Calculated properties

We ran DFT (PBEsol) on interstitial B next to a vacancy of Ti in TiSi [Pnma] (remark: not checked against measurements; a lower pair with a displaced host atom isn't counted; only metastable, as the same atoms are lower as a pair) and found that its ΔEf relative to the most stable B site (Ti-rich limit set by E_f = 0 for a native defect) is 6.01 eV, its ΔEf relative to the most stable B site (Si-rich limit set by E_f = 0 for a native defect) is 0.00 eV and its relative formation energy of B (most stable site = 0) at chemical potentials midway between the two limits is 2.68 eV. We ran DFT (PBEsol) on one added atom of boron in CoSi2 [Fm-3m] (having replaced one Co by kick-out, that Co pushed off its site) (remark: not checked against measurements; probably only metastable against splitting into two defects) and found that its ΔEf relative to the most stable B site (Co-rich limit set by E_f = 0 for a native defect) is 0.58 eV, its ΔEf relative to the most stable B site (Si-rich limit set by E_f = 0 for a native defect) is 1.43 eV and its relative formation energy of B (most stable site = 0) at chemical potentials midway between the two limits is 1.01 eV.